First-principles data

crystal; symmetry; case; functional; remark; result
In2CO; P3m1; neutral C vacancy, 36-atom cell, from the pure elements; PBE; -; formation energy -1.60 eV
B3 BeTe; -; Se_Te, 1 out of 16; PBEsol; -; substitution energy -0.70 eV
NbAl12; Im-3, #204; Zn_Al, 1 out of 24; PET-MAD-S 1.6 (machine-learned potential); -; substitution energy 0.21 eV
W3S5Te; -; V_W^{×} (next to 5 S and 1 Te) in a sheet, cell size N_atoms = 27; PBEsol; -; "calculated largest spacing between adjacent energy levels near the Fermi level 0.685 eV; calculated E_LUMO − E_HOMO 0.075 eV"
B2NP; P3m1; neutral P-on-B antisite (3-fold site), 36-atom cell, from the pure elements; PET-OMat-S (machine-learned potential); -; formation energy 2.66 eV
Hf4Se3S5; Cm, #8; isolated sheet, 3L; HSE06@PBE; -; calculated band gap 1.56 eV
Pb2Si3C5; C2, #5; Pb_i^{×}, 30 atoms per supercell, pure elements as reference; SCAN; doubtful: it includes the strain energy of another functional's geometry; formation energy 8.45 eV
CdZnSiO4; I212121, #24; Al_Si, 1 out of 4; TPSS; -; "calculated largest spacing between adjacent energy levels near the Fermi level 2.274 eV; calculated E_LUMO − E_HOMO 0.000 eV"